DFT results

Task: estimate the LAK result for PtV in P4/mmm (on the lattice of PtMn) (remark: doubtful: it relaxed to a cell whose proportions differ from the given one's by over 8%).
Answer: calculated Eg 0.0 eV

Q: What does N12 give for Bi2AsS in R-3m?
A: The calculated Eg is 0.0 eV.